Calculated properties

At the HSE level, CoPdNi₄ (space group #99) (remark: doubtful: the cell isn't fully relaxed) shows a theoretical band gap of 0.00 eV.
At the HISS level, an ultrathin sheet of BaV₂F₁₂ (space group #1) (number of layers: 1) shows a theoretical band gap of 5.83 eV.
According to HSE, Li₄IrO₅ (100) (space group #87) (9.9 Å slab) has a theoretical band gap of 0.00 eV.
According to LDA (VWN), a thin (0001)-oriented layer of lithium metal (thickness ≈ 15 Å) has a theoretical band gap of 0.00 eV.